DFT results

* SrCaAgP in F-43m, #216: MACE-MPA-0 (machine-learned potential) frequency of the lowest Γ-point optical mode (negative values denote imaginary frequencies) 89.31 cm⁻¹
* ZnY in Pm-3m, on the lattice of MgY: GGA-PBEsol electronic density of states near the Fermi level (within about 0.2 eV) 1.142 states/eV per atom, mean Fermi velocity ⟨v_F⟩ 3.270 10⁵ m/s
* HfV2SiC4 in P3m1: vdW-DF3-opt1 electronic density of states near the Fermi level (within about 0.2 eV) 0.441 states/eV per atom
* TlAuI2 in C2/m, #12, -0.5% [001] uniaxial strain: SCAN+rVV10 energy difference ΔE with respect to the unstrained lattice -0.183 meV per atom, axial stress under uniaxial loading (tensile positive) 0.134 GPa
* Nb4RuMo3 in P4/mmm: GGA-PBEsol (remark: without LO-TO splitting) highest phonon wavenumber at q = 0 (without LO–TO splitting) 262 cm⁻¹
* MgY2Sc in P4/mmm, #123: PET-MAD-S 1.6 (machine-learned potential) cell volume per atom 28.6 Å^3/atom
* LuTi2Al4 in I4/mmm, #139: HSE electronic density of states near the Fermi level (within about 0.4 eV) 0.636 states/eV per atom, largest normal-mode wavenumber at the simulation cell's Brillouin-zone center 377.8 cm⁻¹
* AlB4N4P in R3m, #160: PET-MAD-S 1.6 (machine-learned potential) enthalpy of formation -0.79 eV per atom
* Rb2TeO2F4 in I4/m, #87, -0.8% [001] uniaxial strain: r²SCAN static dielectric constant κ 4.9
* LaAs2O4Br in P4/mmm, #123: vdW-DF-cx (remark: without LO-TO splitting) highest phonon wavenumber at q = 0 (without LO–TO splitting) 524 cm⁻¹
* AgMg2GaS4 in I-42m, #121: r²SCAN enthalpy of formation -1.16 eV per atom
* SrCa3Pb6Ga2 in R3m, #160, lattice fixed to that of SrCa3Mg6Ga2: r²SCAN frequency of the lowest Γ-point optical mode (negative values denote imaginary frequencies) -40.03 cm⁻¹